Calculated properties

| compound | system | theory | remark | decimal logarithm of the saturated vapour pressure in Pa at 25 °C | decimal logarithm of the saturated vapour pressure in Pa at 75 °C | decimal logarithm of the saturated vapour pressure in Pa at 125 °C | decimal logarithm of the saturated vapour pressure in Pa at 175 °C | equilibrium sublimation temperature at p = 1 Torr [K] |
|---|---|---|---|---|---|---|---|---|
| solid Os(C7H7O)(C5H5) (C7H7O has SMILES CC([O-])=C1C=CC=C1) | molecular crystal, space group P21/c, 4 formula units per primitive cell, hypothetical packing copied from the Ru analogue | rev-vdW-DF2 | this method missed its lab check on differences between like compounds; melting and decomposition are ignored; this method overstates metal-organics' vapor pressures, on average over tenfold; this functional's sublimation energies depend on the pseudopotentials | -2.7 | 0.1 | 2.1 | 3.7 | 398 |